First-principles data

With r2SCAN+rVV10, we obtain for C7H5ClO2Ru [P21/c] a DOS effective mass m_d* of the conduction band of 8.6 m₀, an effective density of states for electrons at T = 300 K of 6.4e+20 cm⁻³, a splitting between the lowest and second-lowest conduction bands of 0.00 eV, a hole density-of-states effective mass of 26 m₀, an effective density of states in the valence band at 300 K of 3.3e+21 cm⁻³ and an energy separation between the two highest valence bands of 0.00 eV. Calculations on Ba2ScMoO6 [I4/mmm] with r2SCAN+U yield a DOS effective mass m_d* of the conduction band of 1.9 m₀, an effective density of states for electrons at T = 300 K of 6.6e+19 cm⁻³, a CB1–CB2 separation within the CBM spin channel of 0.17 eV, a valence-band hole effective mass of 3.5 m₀, a hole density-of-states effective mass of 3.9 m₀ and an effective density of states in the valence band at 300 K of 1.9e+20 cm⁻³. With r2SCAN+rVV10, we obtain for C3H19NNa2O12P2 [P-1] a DOS effective mass m_d* of the conduction band of 1.0 m₀, an effective density of states for electrons at T = 300 K of 2.5e+19 cm⁻³, a splitting between the lowest and second-lowest conduction bands of 0.71 eV, a valence-band hole effective mass of 14 m₀, a hole density-of-states effective mass of 8.7 m₀ and an effective density of states in the valence band at 300 K of 6.4e+20 cm⁻³. With DFT-r2SCAN, we obtain for Hg(OH)F [P212121] a DOS effective mass m_d* of the conduction band of 0.59 m₀, an effective density of states for electrons at T = 300 K of 1.1e+19 cm⁻³, a splitting between the lowest and second-lowest conduction bands of 2.80 eV, a valence-band hole effective mass of 2.1 m₀, a hole density-of-states effective mass of 4.0 m₀ and an effective density of states in the valence band at 300 K of 2e+20 cm⁻³. Calculations on Sr4TiMo3O12 [P2/m] with r2SCAN+U yield a DOS effective mass m_d* of the conduction band of 2.6 m₀, an effective density of states for electrons at T = 300 K of 1.1e+20 cm⁻³, a CB1–CB2 separation within the CBM spin channel of 0.21 eV, a valence-band hole effective mass of 3.6 m₀, a hole density-of-states effective mass of 6.0 m₀ and an effective density of states in the valence band at 300 K of 3.7e+20 cm⁻³. With DFT-r2SCAN, we obtain for elpasolite Cs2KEuF6 a DOS effective mass m_d* of the conduction band of 19 m₀, an effective density of states for electrons at T = 300 K of 2e+21 cm⁻³, a CB1–CB2 separation within the CBM spin channel of 4.26 eV, a ΔE from CBM to opposite-spin CBM of 3.73 eV, a hole density-of-states effective mass of 34 m₀ and an effective density of states in the valence band at 300 K of 4.9e+21 cm⁻³. With r2SCAN+rVV10, we obtain for C24H16CoN10Se2 [P-1] a DOS effective mass m_d* of the conduction band of 5.4 m₀, an effective density of states for electrons at T = 300 K of 3.2e+20 cm⁻³, a CB1–CB2 separation within the CBM spin channel of 0.39 eV, a ΔE from CBM to opposite-spin CBM of 0.45 eV, a valence-band hole effective mass of 4.9 m₀ and a hole density-of-states effective mass of 2.9 m₀. Calculations on C12H28Br12Cu6N4Pb [R-3] with r2SCAN+rVV10 yield a DOS effective mass m_d* of the conduction band of 1.1 m₀, an effective density of states for electrons at T = 300 K of 3e+19 cm⁻³, a splitting between the lowest and second-lowest conduction bands of 0.48 eV, a hole density-of-states effective mass of 19 m₀, an effective density of states in the valence band at 300 K of 2.1e+21 cm⁻³ and an energy separation between the two highest valence bands of 0.08 eV. With DFT-r2SCAN, we obtain for Zr3O3N2 [Cm] a DOS effective mass m_d* of the conduction band of 1.8 m₀, an effective density of states for electrons at T = 300 K of 5.9e+19 cm⁻³, a splitting between the lowest and second-lowest conduction bands of 0.21 eV, a valence-band hole effective mass of 1.7 m₀, a hole density-of-states effective mass of 6.6 m₀ and an effective density of states in the valence band at 300 K of 4.3e+20 cm⁻³. Calculations on MgAl2O4 [R3m] with DFT-r2SCAN yield a DOS effective mass m_d* of the conduction band of 0.44 m₀, an effective density of states for electrons at T = 300 K of 7.4e+18 cm⁻³, a splitting between the lowest and second-lowest conduction bands of 0.45 eV, a valence-band hole effective mass of 6.8 m₀, a hole density-of-states effective mass of 12 m₀ and an effective density of states in the valence band at 300 K of 1.1e+21 cm⁻³. Calculations on ZnGaAlSe4 [I-4] with DFT-r2SCAN yield a DOS effective mass m_d* of the conduction band of 0.20 m₀, an effective density of states for electrons at T = 300 K of 2.2e+18 cm⁻³, a splitting between the lowest and second-lowest conduction bands of 1.00 eV, a valence-band hole effective mass of 0.92 m₀, a hole density-of-states effective mass of 2.6 m₀ and an effective density of states in the valence band at 300 K of 1.1e+20 cm⁻³. With r2SCAN+rVV10, we obtain for Rb2N2Te [C2/c] a DOS effective mass m_d* of the conduction band of 2.9 m₀, an effective density of states for electrons at T = 300 K of 1.2e+20 cm⁻³, a splitting between the lowest and second-lowest conduction bands of 0.00 eV, a valence-band hole effective mass of 2.5 m₀, a hole density-of-states effective mass of 7.3 m₀ and an effective density of states in the valence band at 300 K of 5e+20 cm⁻³. With r2SCAN+rVV10, we obtain for C9H12O4 [P1] a DOS effective mass m_d* of the conduction band of 12 m₀, an effective density of states for electrons at T = 300 K of 1e+21 cm⁻³, a splitting between the lowest and second-lowest conduction bands of 0.26 eV, a valence-band hole effective mass of 15 m₀, a hole density-of-states effective mass of 11 m₀ and an effective density of states in the valence band at 300 K of 8.6e+20 cm⁻³. Calculations on Ac2MgMoO6 [P-1] with r2SCAN+U yield a DOS effective mass m_d* of the conduction band of 3.9 m₀, an effective density of states for electrons at T = 300 K of 1.9e+20 cm⁻³, a CB1–CB2 separation within the CBM spin channel of 0.98 eV, a valence-band hole effective mass of 9.1 m₀, a hole density-of-states effective mass of 12 m₀ and an effective density of states in the valence band at 300 K of 1e+21 cm⁻³. Calculations on Ba2BeP2 [Ibam] with r2SCAN+rVV10 yield a DOS effective mass m_d* of the conduction band of 0.47 m₀, an effective density of states for electrons at T = 300 K of 8e+18 cm⁻³, a splitting between the lowest and second-lowest conduction bands of 0.21 eV, a valence-band hole effective mass of 0.54 m₀, a hole density-of-states effective mass of 2.9 m₀ and an effective density of states in the valence band at 300 K of 1.3e+20 cm⁻³. Calculations on Mg10FeO11 [P-1] with r2SCAN+U yield a DOS effective mass m_d* of the conduction band of 6.3 m₀, an effective density of states for electrons at T = 300 K of 4e+20 cm⁻³, a CB1–CB2 separation within the CBM spin channel of 0.00 eV, a ΔE from CBM to opposite-spin CBM of 0.10 eV, a valence-band hole effective mass of 17 m₀ and a hole density-of-states effective mass of 9.4 m₀. With r2SCAN+rVV10, we obtain for C8H18N2O4 [P-1] a DOS effective mass m_d* of the conduction band of 4.2 m₀, an effective density of states for electrons at T = 300 K of 2.1e+20 cm⁻³, a splitting between the lowest and second-lowest conduction bands of 0.49 eV, a valence-band hole effective mass of 5.1 m₀, a hole density-of-states effective mass of 8.6 m₀ and an effective density of states in the valence band at 300 K of 6.3e+20 cm⁻³. Calculations on CaV2O5 [Cmcm] with r2SCAN+U yield a DOS effective mass m_d* of the conduction band of 19 m₀, an effective density of states for electrons at T = 300 K of 2.1e+21 cm⁻³, a CB1–CB2 separation within the CBM spin channel of 0.00 eV, a valence-band hole effective mass of 7.5 m₀, a hole density-of-states effective mass of 16 m₀ and an effective density of states in the valence band at 300 K of 1.5e+21 cm⁻³. With DFT-r2SCAN, we obtain for La2Pd2O5 [P42/m] a DOS effective mass m_d* of the conduction band of 1.4 m₀, an effective density of states for electrons at T = 300 K of 4.3e+19 cm⁻³, a splitting between the lowest and second-lowest conduction bands of 0.99 eV, a valence-band hole effective mass of 4.7 m₀, a hole density-of-states effective mass of 8.7 m₀ and an effective density of states in the valence band at 300 K of 6.4e+20 cm⁻³. With r2SCAN+U, we obtain for CeTiO3Br [C2/m] a DOS effective mass m_d* of the conduction band of 9.0 m₀, an effective density of states for electrons at T = 300 K of 6.7e+20 cm⁻³, a CB1–CB2 separation within the CBM spin channel of 0.20 eV, a ΔE from CBM to opposite-spin CBM of 0.03 eV, a hole density-of-states effective mass of 29 m₀ and an effective density of states in the valence band at 300 K of 3.8e+21 cm⁻³. With r2SCAN+rVV10, we obtain for Ba5IrBr5 [C2/m] a DOS effective mass m_d* of the conduction band of 3.2 m₀, an effective density of states for electrons at T = 300 K of 1.4e+20 cm⁻³, a CB1–CB2 separation within the CBM spin channel of 0.01 eV, a valence-band hole effective mass of 1.5 m₀, a hole density-of-states effective mass of 2.5 m₀ and an effective density of states in the valence band at 300 K of 1e+20 cm⁻³. Calculations on RbCaSbCl6 [P312] with r2SCAN+rVV10 yield a DOS effective mass m_d* of the conduction band of 1.9 m₀, an effective density of states for electrons at T = 300 K of 6.7e+19 cm⁻³, a splitting between the lowest and second-lowest conduction bands of 0.27 eV, a valence-band hole effective mass of 13 m₀, a hole density-of-states effective mass of 14 m₀ and an effective density of states in the valence band at 300 K of 1.3e+21 cm⁻³. With r2SCAN+rVV10, we obtain for Tl2TcBr5Cl [I4mm] a DOS effective mass m_d* of the conduction band of 1.5 m₀, an effective density of states for electrons at T = 300 K of 4.5e+19 cm⁻³, a CB1–CB2 separation within the CBM spin channel of 0.19 eV, a valence-band hole effective mass of 2.3 m₀, a hole density-of-states effective mass of 3.5 m₀ and an effective density of states in the valence band at 300 K of 1.6e+20 cm⁻³. Calculations on GaTeSe2 [P1] with r2SCAN+rVV10 yield a DOS effective mass m_d* of the conduction band of 1.6 m₀, an effective density of states for electrons at T = 300 K of 5e+19 cm⁻³, a splitting between the lowest and second-lowest conduction bands of 0.28 eV, a valence-band hole effective mass of 1.2 m₀, a hole density-of-states effective mass of 2.5 m₀ and an effective density of states in the valence band at 300 K of 9.7e+19 cm⁻³.